Simulation summary

interstitial Co in amorphous Al2SiO5, charge state q = +2, electron chemical potential at midgap, average over the cells' most stable sites / DD-PBE0 on r²SCAN geometries (remark: not checked against measurements; a learned potential made the glass) / insertion energy relative to an isolated Co atom -3.74 eV
OsAl [Pm-3m, #221], Zr_Al center / PBEsol on r²SCAN geometries (remark: not checked against measurements) / dissolution energy of Zr with elemental bulk Zr and Al as reference states -0.12 eV
Ta5N6 [P63/mcm, #193], Pt_Ta center, most stable of the symmetry-inequivalent sites / DFT-r2SCAN (remark: not checked against measurements; the ideal crystal is unstable in this method) / dissolution energy of Pt with elemental bulk Pt and Ta as reference states 4.39 eV
Ta [Im-3m], N trapped at a vacancy, N next to 6 Ta, including the vacancy's formation, N taken from NH3 with release of H2 / r²SCAN+rVV10 on rescaled r²SCAN geometries (remark: not checked against measurements) / solution energy without ZPE correction 0.78 eV / solution energy including r2SCAN zero-point energy 0.36 eV
an extra Co atom in amorphous Nb2O5, charge +2, Fermi level at mid-gap, mean over cells' lowest sites / DFT-r2SCAN (remark: not checked against measurements; a learned potential made the glass) / solution energy with respect to elemental bulk Co -1.84 eV / insertion energy relative to an isolated Co atom -6.46 eV
W2C [P-31m, #162], Ca_W center / DFT-r2SCAN (remark: not checked against measurements) / dissolution energy of Ca with elemental bulk Ca and W as reference states 1.02 eV
NbC [Fm-3m], Zn on C's site / RPBE on r²SCAN geometries (remark: not checked against measurements; the ideal crystal is unstable in this method) / dissolution energy of Zn with bulk Zn and diamond as reference states 3.25 eV
RhAl [Pm-3m, #221], Si_Al center, chemical-potential range limited by precipitation of the pure elements or by vacancies forming spontaneously, without other compounds as competing phases / optB86b-vdW on r²SCAN geometries (remark: not checked against measurements) / Si impurity formation energy in the Rh-rich limit, referenced to bulk Si -0.98 eV / Si impurity formation energy in the Al-rich limit, referenced to bulk Si 0.75 eV
an extra Au atom in amorphous SiO2, charge +3, Fermi level at mid-gap, mean over cells' lowest sites / DFT-r2SCAN (remark: not checked against measurements; a learned potential made the glass; charge or spin leaves the guest in some cells; an electronic state is unsure) / solution energy with respect to elemental bulk Au 11.27 eV / insertion energy relative to an isolated Au atom 7.84 eV
ZrB2 [P6/mmm], interstitial Cd / DFT-r2SCAN (remark: not checked against measurements; may not be converged with the cell's size; it pushes an atom of B off its site) / Cd defect formation energy (reference: elemental bulk Cd) 10.82 eV
MoP [P-6m2, #187], Ir_i center / RPBE on r²SCAN geometries (remark: not checked against measurements) / Ir defect formation energy (reference: elemental bulk Ir) 5.28 eV
Ni2Al3 [P-3m1, #164], Rh_Al center, lowest-energy inequivalent site, rich limits bounded by the elemental phases or spontaneous vacancy formation, competing compounds not considered / PBEsol on r²SCAN geometries (remark: not checked against measurements) / Rh impurity formation energy in the Ni-rich limit, referenced to bulk Rh 0.15 eV / Rh impurity formation energy in the Al-rich limit, referenced to bulk Rh 1.19 eV
ScAl [Pm-3m, #221], Hf_Sc center, chemical-potential range limited by precipitation of the pure elements or by vacancies forming spontaneously, without other compounds as competing phases / PBEsol on r²SCAN geometries (remark: not checked against measurements) / Hf impurity formation energy in the Sc-rich limit, referenced to bulk Hf 0.49 eV / Hf impurity formation energy in the Al-rich limit, referenced to bulk Hf -0.44 eV
TaN [P-62m, #189], vanadium-for-Ta substitution, most stable of the symmetry-inequivalent sites / RPBE on r²SCAN geometries (remark: not checked against measurements; may not be converged with the cell's size) / dissolution energy of V with elemental bulk V and Ta as reference states 0.34 eV
an extra Ni atom in amorphous La2Hf2O7, charge 0, mean over cells' lowest sites / DD-PBE0 on r²SCAN geometries (remark: not checked against measurements; a learned potential made the glass) / insertion energy relative to an isolated Ni atom -1.96 eV
single Ga interstitial in amorphous SiOₓ, x = 1.75, charge 0 e, most stable site in each amorphous cell, cell-averaged / PBEsol on r²SCAN geometries (remark: not checked against measurements; the glass is a bond-switching model) / solution energy with respect to elemental bulk Ga 2.25 eV / insertion energy relative to an isolated Ga atom -0.82 eV
Ti5Si3 [P63/mcm, #193], Y_Ti center, lowest-energy inequivalent site, rich limits bounded by the elemental phases or spontaneous vacancy formation, competing compounds not considered / RPBE on r²SCAN geometries (remark: not checked against measurements) / Y impurity formation energy in the Ti-rich limit, referenced to bulk Y 0.80 eV / Y impurity formation energy in the Si-rich limit, referenced to bulk Y -0.41 eV
interstitial Ru in amorphous ZnSnO3, charge state q = +4, electron chemical potential at midgap, average over the cells' most stable sites / DD-PBE0 on r²SCAN geometries (remark: not checked against measurements; a learned potential made the glass; charge or spin leaves the guest in some cells; an electronic state is unsure; this method may prefer other sites) / insertion energy relative to an isolated Ru atom -7.01 eV
CoSi [P213, #198], P_i center, preferred site: substitutional P_Si with a Si_Co antisite and an off-lattice Co, nearest neighbours of P: 6 Co, 2 Si, P supplied by PH3, H2 as by-product / PBEsol on rescaled r²SCAN geometries (remark: not checked against measurements) / solution energy without ZPE correction 5.44 eV / solution energy including r2SCAN zero-point energy 5.27 eV
Mo2C [Pbcn, #60], Be_C center / optB86b-vdW on r²SCAN geometries (remark: not checked against measurements) / dissolution energy of Be with bulk Be and diamond as reference states 2.01 eV
RuTi [Pm-3m, #221], Ca_Ti center / DFT-r2SCAN (remark: not checked against measurements; may not be converged with the cell's size) / dissolution energy of Ca with elemental bulk Ca and Ti as reference states 3.00 eV
IrSi [Pnma, #62], W_Si center / PBEsol on r²SCAN geometries (remark: not checked against measurements) / dissolution energy of W with elemental bulk W and Si as reference states 2.74 eV
glassy TiSi2O6, one HCl molecule, lowest-energy solute site in one amorphous cell, centred 2.46 Å from the nearest atom of the solute-free host, minimum solute–host separation r(H–O) = 1.63 Å / r²SCAN+rVV10 (remark: not checked against measurements; a learned potential made the glass; for the intact gas, which may also react with the glass) / solution energy E_sol (gas-phase reference, negative = bound) -0.29 eV / ZPE correction to the solution energy 0.07 eV
Ni2Si [Pnma, #62], Pt_Si center, chemical-potential range limited by precipitation of the pure elements or by vacancies forming spontaneously, without other compounds as competing phases / RPBE on r²SCAN geometries (remark: not checked against measurements) / Pt impurity formation energy in the Ni-rich limit, referenced to bulk Pt 0.10 eV / Pt impurity formation energy in the Si-rich limit, referenced to bulk Pt 1.64 eV